## cubic BaF2 in Fm-3m
DFT (PBEsol) results
remark: doubtful: it includes the strain energy of another functional's geometry
enthalpy of formation: -3.9 eV per atom
measured: formation enthalpy = -1207.1 kJ/mol (298 K)